Computed values

1. Mg2KGaS4 (space group I-42m): r²SCAN+rVV10+SOC formation enthalpy -1.4 eV/atom
2. ordered Mg0.75Hg0.25S0.5Se0.5 (space group R3m): LDA lowest zone-center optical phonon frequency (negative if imaginary) 27.22 1/cm
3. Mn2CoIn intermetallic (space group F-43m), (111) in-plane biaxial strain of -1.5%, no out-of-plane cell relaxation: LDA (remark: not the ground state) calculated electronic band gap 0.0 eV
4. BaLaTe2 (barium lanthanum telluride) (space group P4/mmm): PBEsol C13 8.18 GPa, C33 120.5 GPa, C44 12.50 GPa, Poisson's ratio from the Hill-averaged bulk and shear moduli 0.283, isotropic aggregate V_P 3.547 km s⁻¹, v_t (polycrystal) 1.950 km s⁻¹
5. HfSiC2 (space group Pmc21), -3.6% biaxial strain parallel to (001): r2SCAN strain energy 32.22 meV/atom, half-trace of the in-plane stress tensor (compression negative) -10.76 GPa
6. CuPt-ordered In0.5Al0.5P (space group R3m), (0001) in-plane biaxial strain of -3%, no out-of-plane cell relaxation: PBEsol (remark: without LO-TO splitting) top zone-centre optical mode 444 1/cm
7. TaPd (space group P4/nmm), -3% biaxial strain in the (001) plane: PBEsol average volume per atom 16 Å³/atom
8. B3AlP3As (space group Pmm2): LDA average volume per atom 14 Å³/atom
9. Ba2AlTaO6 (space group P4/mmm): LDA (remark: doubtful: it includes the strain energy of another functional's geometry) formation enthalpy -3.4 eV/atom
10. RbBaSb (space group P4/nmm): PBEsol lowest zone-center optical phonon frequency (negative if imaginary) 42.59 1/cm
11. LiNi2As2 (space group Fmmm): PBEsol a-axis length 5.511 Å, cell parameter along the b axis 5.500 Å, c 9.871 Å, density 6.087 g/cm3, average nearest-neighbor distance 2.447 Å, As–neighbour distance averaged over the 5 closest atoms 2.337 Å
12. Zr2SnS5Se (space group P3m1): TASK calculated electronic band gap 1.2 eV
13. In3Ga2AlP2As4 (space group P1): HSE06 average volume per atom 25 Å³/atom
14. MgZr3 intermetallic (space group Pmm2): EAM (force field) G_H 34.05 GPa, Young's modulus (Voigt–Reuss–Hill average) 92.05 GPa, Poisson's ratio from the Hill-averaged bulk and shear moduli 0.352, isotropic aggregate V_P 5.201 km s⁻¹, v_t (polycrystal) 2.487 km s⁻¹, Debye temperature (elastic) 295.1 K
15. wurtzite cadmium sulfide (space group P63mc), +1% [0001] uniaxial strain: AM05 (remark: doubtful) average ε_∞ 6.103, directionally averaged long-wavelength refractive index 2.470 [observed: unstrained CdS (P63mc): electronic permittivity 5.23, refractive index 2.32]
16. Pd3MgO6 (palladium magnesium oxide) (space group Cmmm): PET-OMat-S (machine-learned potential) incompressibility 168 GPa